With G₀W₀@r²SCAN, we obtain for Zn2OSe (space group I-42d) (start: r²SCAN, carriers: holes) a hole mass by G0W0, in the lightest direction of 0.75 mₑ, a hole mass by G0W0, in the heaviest direction of 4.57 mₑ, an assured density-of-states mass of the holes by G0W0 of 3.10 mₑ, a complexity factor of the holes by G0W0 of 2.5 and an assured complexity factor of the holes by G0W0 of 2.5.

With G₀W₀@r²SCAN, we obtain for monoclinic SbSe$_{2}$ (space group C2/m) (start: r²SCAN, carriers: holes) a hole mass by G0W0, in the lightest direction of 0.20 mₑ, a hole mass by G0W0, in the heaviest direction of 3.76 mₑ, an assured density-of-states mass of the holes by G0W0 of 0.82 mₑ, a complexity factor of the holes by G0W0 of 3.8 and an assured complexity factor of the holes by G0W0 of 3.8.